Calculated properties

- BaMgS<sub>2</sub>(100) surface [Pmmn], 12.5 Å film: HISS EA 1.73 eV
- CaLaPTe [R3m], (11-20) surface, 6.5 Å film: HSE EA 2.81 eV
- KScSe<sub>2</sub>(10-10) surface [P-3m1], 13.6 Å film: LAK EA 3.06 eV
- AlSiP3 [Pnma], (100) surface, 11.7 Å film: r²SCAN (remark: doubtful: the cells may differ in a second way, such as a distortion that only some of them made, so their differences needn't come from the stated change) EA 5.03 eV
- NaGeP(10-10) surface [P6<sub>3</sub>mc], 12.5 Å film: HISS EA 3.51 eV
- RbAuTe(11-20) surface [P6<sub>3</sub>/mmc], 4.7 Å film: GGA-PBEsol EA 2.18 eV
- Rb2MgHF3 [Immm], (100) surface, 6.1 Å film: r²SCAN EA 0.46 eV
- WMoO6 [Pm], sheet, 1 layer: rev-vdW-DF2 (remark: doubtful) EA 7.24 eV
- Sc3Ga2N5 [Immm], (010) surface, 6.7 Å film: r2SCAN+D3(BJ) EA 2.92 eV
- MgCd2ZnO4 [C2/m], (010) surface, 7.9 Å film: r2SCAN+rVV10 EA 4.64 eV
- FrRb<sub>2</sub>TaTe<sub>4</sub>(001) surface [I-42m], 9.2 Å film: HSE EA 3.11 eV
- In2GaAs2Sb [I-4m2], (100) surface, 4.3 Å film: HSEsol EA 3.90 eV